Task: estimate the r2SCAN ΔSCF on r2SCAN+rVV10 geometries result for a surface Zn atom (bonded to 4 O; 1.3 Å below the adsorbate-free surface's top heavy atom; one of 2 alike) beside intact adsorbed NH3 on hydroxylated wurtzite ZnO(0001) surface with 5.6 OH per nm² in bridge sites (coverage = 0.92/nm2) (remark: the slab has an unscreened polarization field; the slab's own field lowers the top's lines by roughly 0.2 eV against the substrate's; a bond of the surface opens).
Answer: Zn 2p3/2 core-level shift with respect to the substrate line 0.41 eV and initial-state component of the Zn 2p3/2 binding energy shift with respect to the substrate line 0.21 eV